Simulation summary

compound & space group & theory & result \\
\hline
Cs2MnCl4F2 & I4/mmm & r²SCAN+U+rVV10 & electron effective mass m$_n$* (density of states) 7.1 mₑ; conduction-band effective DOS at 300 K 4.8e+20 cm^-3; energy separation to the next conduction band of the same spin 0.70 eV; hole effective mass m$_h$* 1.5 mₑ; hole density-of-states effective mass 3.4 mₑ; N$_v$ at 300 K 1.6e+20 cm^-3 \\
AgHIBr & #160 & r²SCAN+rVV10 & electron effective mass m$_n$* (density of states) 0.31 mₑ; conduction-band effective DOS at 300 K 4.3e+18 cm^-3; CB1–CB2 separation 2.25 eV; hole effective mass m$_h$* 1.2 mₑ; hole density-of-states effective mass 2.7 mₑ; N$_v$ at 300 K 1.1e+20 cm^-3 \\
BaGaAlO$_4$ & #5 & r2SCAN & electron effective mass m$_n$* (density of states) 0.43 mₑ; conduction-band effective DOS at 300 K 7.1e+18 cm^-3; CB1–CB2 separation 1.89 eV; hole effective mass m$_h$* 3.5 mₑ; hole density-of-states effective mass 3.9 mₑ; N$_v$ at 300 K 2e+20 cm^-3 \\
CuRhSnSe4 & Imma & r2SCAN & electron effective mass m$_n$* (density of states) 0.37 mₑ; conduction-band effective DOS at 300 K 5.7e+18 cm^-3; CB1–CB2 separation 0.25 eV; hole effective mass m$_h$* 1.0 mₑ; hole density-of-states effective mass 2.3 mₑ; N$_v$ at 300 K 8.7e+19 cm^-3 \\
MnTiO$_4$ & #13 & r²SCAN+U & electron effective mass m$_n$* (density of states) 10 mₑ; conduction-band effective DOS at 300 K 8e+20 cm^-3; energy separation to the next conduction band of the same spin 0.00 eV; hole effective mass m$_h$* 3.4 mₑ; hole density-of-states effective mass 5.9 mₑ; N$_v$ at 300 K 3.6e+20 cm^-3 \\
RbTlPuF$_6$ & #163 & r2SCAN & electron effective mass m$_n$* (density of states) 19 mₑ; conduction-band effective DOS at 300 K 2.1e+21 cm^-3; energy separation to the next conduction band of the same spin 0.00 eV; energy separation to the opposite-spin conduction band minimum 0.98 eV; hole density-of-states effective mass 15 mₑ; N$_v$ at 300 K 1.5e+21 cm^-3 \\
C16H16N2O2 & P-1 & r²SCAN+rVV10 & electron effective mass m$_n$* (density of states) 3.8 mₑ; conduction-band effective DOS at 300 K 1.8e+20 cm^-3; CB1–CB2 separation 1.04 eV; hole effective mass m$_h$* 3.9 mₑ; hole density-of-states effective mass 4.4 mₑ; N$_v$ at 300 K 2.3e+20 cm^-3 \\
PrHo$_3$S$_6$ & #11 & r2SCAN & electron effective mass m$_n$* (density of states) 0.80 mₑ; conduction-band effective DOS at 300 K 1.8e+19 cm^-3; CB1–CB2 separation 0.62 eV; hole effective mass m$_h$* 0.74 mₑ; hole density-of-states effective mass 0.97 mₑ; N$_v$ at 300 K 2.4e+19 cm^-3 \\
Pr$_3$Si$_2$O$_7$Cl$_3$ & #4 & r2SCAN & electron effective mass m$_n$* (density of states) 3.1 mₑ; conduction-band effective DOS at 300 K 1.4e+20 cm^-3; CB1–CB2 separation 0.00 eV; hole effective mass m$_h$* 8.0 mₑ; hole density-of-states effective mass 8.7 mₑ; N$_v$ at 300 K 6.4e+20 cm^-3 \\
C$_{16}$H$_{14}$O$_2$S & #2 & r²SCAN+rVV10 & electron effective mass m$_n$* (density of states) 8.0 mₑ; conduction-band effective DOS at 300 K 5.7e+20 cm^-3; CB1–CB2 separation 0.08 eV; hole effective mass m$_h$* 7.0 mₑ; hole density-of-states effective mass 8.7 mₑ; N$_v$ at 300 K 6.4e+20 cm^-3 \\
Rb$_2$B$_2$S$_7$ & #15 & r²SCAN+rVV10 & electron effective mass m$_n$* (density of states) 3.4 mₑ; conduction-band effective DOS at 300 K 1.6e+20 cm^-3; CB1–CB2 separation 0.04 eV; hole effective mass m$_h$* 4.2 mₑ; hole density-of-states effective mass 4.5 mₑ; N$_v$ at 300 K 2.4e+20 cm^-3 \\
Nb$_2$Rh$_2$InBi & #122 & r2SCAN & electron effective mass m$_n$* (density of states) 0.53 mₑ; conduction-band effective DOS at 300 K 9.8e+18 cm^-3; CB1–CB2 separation 0.00 eV; hole effective mass m$_h$* 0.46 mₑ; hole density-of-states effective mass 0.83 mₑ; N$_v$ at 300 K 1.9e+19 cm^-3 \\